1. orthorhombic BaSrPb in No. 62: r2SCAN+rVV10 formation energy -0.8 eV/atom
2. cubic selenium(IV) chloride (SeCl$_4$) in No. 227: r2SCAN+rVV10 density 2.53 g/cm³, cohesive energy 1.92 eV/atom; vs experimental value: SeCl4 (C2/c): density 2.6 g/cm³ (298 K)